Simulation summary

Q: What does DFT (r2SCAN) give for an atomically thin sheet of HfVS$_4$ (C2/m) (1 layer)?
A: The electronic density of states near the Fermi level (within about 0.2 eV) is 0.284 states/eV per atom, the spin polarization near the Fermi level is 89.70 % and the largest on-site spin moment is 1.141 μ_B.

Q: What does r²SCAN+rVV10 give for Co$_3$Ge$_2$ (P$\bar{6}$m2)?
A: The electronic density of states near the Fermi level (within about 0.2 eV) is 0.723 states/eV per atom, the spin polarization near the Fermi level is -42.22 % and the largest on-site spin moment is 1.216 μ_B.

Q: What does DFT (PBEsol) give for the (11$\bar{2}$0) delta-tungsten mononitride surface (P$\bar{6}$m2) (4.3 Å film)?
A: The electronic density of states near the Fermi level (within about 0.2 eV) is 0.652 states/eV per atom.

Task: estimate the revPBE result for AgCu$_2$Sn (P2$_1$/m).
Answer: electronic density of states near the Fermi level (within about 0.2 eV) 0.284 states/eV per atom